Simulation summary

a substrate-free ZrO2 film with a thickness of 6 cation layers, cut parallel to the (101) plane of the polar Pca21 crystal (P ∥ c, 1×2 cell, 1 O²⁻ moved (P− face → P+ face) per 74 Å²) was studied in r2SCAN+rVV10 (remark: not checked against measurements), where its ECoN in cation layer 1 (numbered from the positive face of the polarization) equals 5.2, its ECoN in cation layer 2 (numbered from the positive face of the polarization) equals 6.8, its ECoN in cation layer 3 (numbered from the positive face of the polarization) equals 6.7, its ECoN in cation layer 4 (numbered from the positive face of the polarization) equals 6.7, its ECoN in cation layer 5 (numbered from the positive face of the polarization) equals 6.2 and its ECoN in cation layer 6 (numbered from the positive face of the polarization) equals 5.0.
a T-phase (P42/nmc) Hf0.5Zr0.5O2 (112) film with 3 layers of metal ions and vacuum on both sides (clean symmetry-constrained slab with alternating Hf and Zr planes, indexed to a 3.6 Å × 3.6 Å × 5.2 Å cell) was studied in r2SCAN+rVV10 (remark: not checked against measurements; keeps its phase only while its symmetry is held), where its effective coordination number (ECoN) of cation layer 1, counted from the surface (average of the two surfaces) equals 4.8 and its effective coordination number (ECoN) of cation layer 2, counted from the surface (average of the two surfaces) equals 4.7.
a freestanding (100)-oriented nonpolar Pbcn HfO2 thin film with a thickness of 6 cation layers (Miller indices referred to a 4.9 × 5.7 × 5.2 Å cell, NH substituted for O, 1 per 30 Å² surface cell on each side) was studied in r2SCAN+rVV10 (remark: not checked against measurements), where its effective coordination number (ECoN) of cation layer 1, counted from the surface (average of the two surfaces) equals 4.7, its effective coordination number (ECoN) of cation layer 2, counted from the surface (average of the two surfaces) equals 5.9 and its effective coordination number (ECoN) of cation layer 3, counted from the surface (average of the two surfaces) equals 5.9.